CrCu3 (I4/mmm) | DFT-PBEsol (remark: not the ground state) | theoretical density: 8.300 g/cm^3 | average nearest-neighbor distance ⟨d_NN⟩: 2.560 angstrom | a: 3.685 angstrom | c-axis lattice parameter: 14.30 angstrom | average distance from the Cu site to its 12 nearest neighbors: 2.580 angstrom
Ag2CuAl4 (R-3m) | DFT-r2SCAN | theoretical density: 5.681 g/cm^3 | average nearest-neighbor distance ⟨d_NN⟩: 2.600 angstrom | a: 4.305 angstrom | c-axis lattice parameter: 21.16 angstrom | average distance from the Ag site to its 11 nearest neighbors: 2.755 angstrom
TaRh (P21/m, No. 11) | DFT-r2SCAN | theoretical density: 14.91 g/cm^3 | average nearest-neighbor distance ⟨d_NN⟩: 2.605 angstrom | a: 2.831 angstrom | unit-cell parameter b: 4.582 angstrom | c-axis lattice parameter: 4.911 angstrom | angle β between the conventional lattice vectors a and c: 97.03 deg
Ba2Sb2O7 (C2/m) | DFT-r2SCAN | theoretical density: 4.763 g/cm^3 | average nearest-neighbor distance ⟨d_NN⟩: 2.019 angstrom | a: 6.866 angstrom | unit-cell parameter b: 11.42 angstrom | c-axis lattice parameter: 5.777 angstrom | angle β between the conventional lattice vectors a and c: 104.1 deg
MgCu5S3Te3 (P3m1, No. 156) | DFT-r2SCAN | theoretical density: 5.269 g/cm^3 | average nearest-neighbor distance ⟨d_NN⟩: 2.339 angstrom | a: 3.793 angstrom | c-axis lattice parameter: 20.77 angstrom | average distance from the Cu site to its 4 nearest neighbors: 2.401 angstrom
Ti3Sn (Pm-3m, No. 221), under biaxial strain of -1.2% in the (110) plane | DFT-r2SCAN | theoretical density: 6.176 g/cm^3 | average nearest-neighbor distance ⟨d_NN⟩: 2.902 angstrom | shortest Sn–X distance (X in the first shell): 2.902 angstrom | longest Sn bond length in the first coordination shell: 2.960 angstrom | strain along the (110) plane normal: 0.779 %; vs lab value: unstrained Ti3Sn (P63/mmc): density = 6 g/cm³
ZrHfGaC (P3m1) | DFT-r2SCAN | theoretical density: 8.788 g/cm^3 | average nearest-neighbor distance ⟨d_NN⟩: 2.445 angstrom | a: 3.306 angstrom | c-axis lattice parameter: 28.06 angstrom | average distance from the Hf site to its 3 nearest neighbors: 2.264 angstrom
Cs4HgP2 (R-3m) | DFT-r2SCAN | theoretical density: 4.152 g/cm^3 | average nearest-neighbor distance ⟨d_NN⟩: 3.095 angstrom | a: 6.223 angstrom | c-axis lattice parameter: 28.41 angstrom | mean distance between the Cs site and its first-shell neighbors: 3.981 angstrom
CsNiS2 (Immm, No. 71) | DFT-r2SCAN | theoretical density: 3.830 g/cm^3 | average nearest-neighbor distance ⟨d_NN⟩: 2.477 angstrom | a: 5.527 angstrom | unit-cell parameter b: 6.984 angstrom | c-axis lattice parameter: 11.49 angstrom | average distance from the Ni site to its 4 nearest neighbors: 2.150 angstrom
HfMnAg (I4mm, No. 107) | DFT-PBEsol | theoretical density: 11.31 g/cm^3 | average nearest-neighbor distance ⟨d_NN⟩: 2.748 angstrom | a: 3.312 angstrom | c-axis lattice parameter: 9.134 angstrom | average distance from the Mn site to its 12 nearest neighbors: 2.908 angstrom
Ruddlesden-Popper Sr2HfO4 | DFT-HSE06 | theoretical density: 6.552 g/cm^3 | average nearest-neighbor distance ⟨d_NN⟩: 2.156 angstrom | a: 4.079 angstrom | c-axis lattice parameter: 12.73 angstrom | average distance from the Sr site to its 9 nearest neighbors: 2.784 angstrom
Ti2MnCoSb2 (R3m) | DFT-r2SCAN (remark: doubtful) | theoretical density: 6.964 g/cm^3 | average nearest-neighbor distance ⟨d_NN⟩: 2.552 angstrom | a: 4.238 angstrom | c-axis lattice parameter: 20.84 angstrom | average distance from the Mn site to its 8 nearest neighbors: 2.631 angstrom